Within DFT-PBEsol, an ordered Sc₀.₅In₀.₅N(11-20) slab [R-3m] (9.8 Å thin film) is found to have a surface energy of 2.16 J m⁻².
Al2PAs [R3m] was studied in PBE+D3, where its directionally averaged hole effective mass (harmonic mean) equals 0.277 m_e.
Within PBE+D3(BJ), a 2D form of BVCGe [R3m] (3 ML) is found to have a cleavage energy of 0.71 J m⁻².
Within DFT-PBEsol, PdAu intermetallic [P-6m2] is found to have a lattice parameter a of 2.798 Å, a c of 4.656 Å, a density of 15.96 g/cm³, a mean NN distance of 2.798 Å and a min. internuclear distance of 2.798 Å.
a fcc aluminum(001) slab (4.0 Å thin film) was studied in optB88-vdW, where its work function equals 4.58 eV. As measured, it has a work function of 4.41 eV (fcc, (001) face).
A neutral lattice vacancy (V_C) in rhombohedral graphite (carbon) (biaxially strained by -0.75% in the (0001) plane, supercell of 32 atoms, pure-element chemical potentials) was studied in MACE-MPA-0 (machine-learned potential) (remark: doubtful: it includes the strain energy of another functional's geometry), where its defect formation enthalpy ΔHf equals 7.03 eV. Measurements on C (graphite, P63/mmc) find a vacancy formation energy of 7 eV (for C).
a thortveitite-type yttrium disilicate(110) slab (16.1 Å thin film) was studied in DFT-PBEsol, where its mean NN distance equals 1.742 Å, its vertical distance between the film's topmost and bottommost nuclei equals 15.03 Å and its min. internuclear distance equals 1.622 Å.
Within DFT-r2SCAN, the (010) facet of YIn₂GaN₄ (yttrium indium gallium nitride) [Cm] (8.9 Å thin film) is found to have a calculated lowest direct bandgap of 0.922 eV.
Within DFT-r2SCAN, the (010) surface of Hf3ZrN4 [C2/m] (6.4 Å film) is found to have a work function of 3.32 eV.
Within PET-OMAD-S (machine-learned potential), copper(II) selenide [P4/nmm] (remark: doubtful: it includes the strain energy of another functional's geometry) is found to have an E_form of -0.09 eV per atom. Experiment gives CuSe (α, P63/mmc) a formation enthalpy of -39.5 kJ/mol (298.15 K, direct synthesis calorimetry).
A neutral vacancy on the Ti sublattice (V_Ti) in Ti₂HfCN₂ [I4/mmm] (30-site supercell) was studied in DFT-r2SCAN, where its average DOS within approximately ±0.4 eV of the Fermi level equals 0.270 states/eV per atom.
A sheet of InGaS2 [P-3m1] (1 layer) was studied in r²SCAN+D3(BJ) (remark: doubtful), where its E_vac − E_CBM equals 4.36 eV.
a chalcopyrite In₀.₅Ga₀.₅P(110) slab (8.0 Å thin film) was studied in HSE06@PBE, where its calculated energy gap equals 1.94 eV. Measurements on bulk In0.5Ga0.5P (alloy, F-43m) find a band gap of 1.9 eV (298 K, direct, random alloy (disordered Ga/In)).
Within WC, the (100) facet of LaRhGe₃ (lanthanum rhodium germanide) [I4mm] (4.4 Å thin film) is found to have an average DOS within approximately ±0.2 eV of the Fermi level of 0.691 states/eV per atom.
a zinc metastannate(001) slab [C2/m] (5.9 Å thin film) was studied in PBE+U (remark: doubtful: it includes the strain energy of another functional's geometry), where its surface energy equals 0.68 J m⁻².
Within AM05, hafnon (hafnium silicate) (remark: doubtful: it includes the strain energy of another functional's geometry) is found to have an E_form of -3.18 eV per atom. Experimentally, it has a formation enthalpy of -2050.6 kJ/mol (hafnon (zircon structure), 298 K, drop solution calorimetry).